{"formula": "BaNi2Ge", "sg": "R-3m", "case": "(11-20) surface, 4.1 Å film", "xc": "r²SCAN", "calculated VBM–CBM gap [eV]": 0.00}
{"formula": "(100)-oriented Cu2O2Se2Sr2Zn surface", "sg": "I4/mmm", "case": "d_slab = 4.0 Å", "xc": "HSE", "mean nearest-neighbour distance [Å]": 2.276, "distance between the top and bottom atomic planes of the slab [Å]": 2.384, "minimum interatomic distance [Å]": 2.031}